compound & space group & system & method & relaxed interlayer distance between layers 1 and 2 from the top [Å] & relaxed interlayer distance between layers 2 and 3 from the top [Å] & relaxed interlayer distance between layers 3 and 4 from the top [Å] \\
\hline
Ni$_{2}$Al$_{3}$ & #164 & freestanding 0.8 nm thick membrane with (11$\bar{2}$0) surface orientation, made, 4 atomic layers & r2SCAN & 1.974 & 2.004 & 1.974 \\